r2SCAN run on Ti₂Ba₂Te₅ in P2/c finished: formation energy = -1.36 eV/atom
r2SCAN run on Sc2MoO6 in C2/c, no spin finished: formation energy = -3.07 eV/atom
r2SCAN+U run on Mn₂O₃ in Fdd2 finished: formation energy = -1.95 eV/atom [experimental value: Mn2O3 (Mn2O3 type, Ia-3): formation enthalpy -232.1 kcal/mol (298 K)]
r2SCAN run on MnTi₁₅C₈ in R3m finished: formation energy = -0.69 eV/atom
r2SCAN+rVV10 run on GeSbSe in Pnna finished: formation energy = -0.15 eV/atom
r2SCAN run on MoNbC in Fdd2 finished: formation energy = -0.37 eV/atom
r2SCAN run on InWCa₃As₅ in P6₃/m finished: formation energy = -0.70 eV/atom
r2SCAN+rVV10 run on AlCdGeAs₃ in Pc finished: formation energy = -0.28 eV/atom
r2SCAN+rVV10 run on MgSb₅ in C2/m finished: formation energy = -0.06 eV/atom
HSE06 run on NaSrSnRuO6 in P21 finished: formation energy = -1.70 eV/atom
r2SCAN+U run on Fe₁₄Mn₂CaO₂₄ in Cm finished: formation energy = -1.77 eV/atom
r2SCAN+rVV10 run on Mn2GeTaSe6 in Pm finished: formation energy = -0.71 eV/atom